Calculated properties

According to HSE06@PBE, a sheet of Ga6TeSe5 (space group Cm) (1 layer) has a computed direct gap Eg,dir of 2.616 eV.
At the HSE06 hybrid DFT level, a neutral B-site vacancy in AlBNP (space group P-6m2) (+1.5% biaxial strain in the (0001) plane of the ordered structure, 48-atom supercell) shows a computed largest energy gap near the Fermi level of 0.516 eV, a computed energy gap between occupied and unoccupied states of 0.205 eV, a total spin magnetic moment of the cell of 3 Bohr magnetons and a max. atomic spin moment ms of 0.315 Bohr magnetons.
According to r2SCAN meta-GGA, copper(I) tetrathiophosphate (space group Pmn2_1) has a computed largest energy gap near the Fermi level of 1.387 eV and a computed energy gap between occupied and unoccupied states of 1.387 eV.
At the optB86b-vdW level, a substitutional P impurity at the Se site in MoSSe (space group P-6m2) (site fraction 1/8) (remark: doubtful: it includes the strain energy of another functional's geometry) shows a ΔE_sub of 1.26 eV.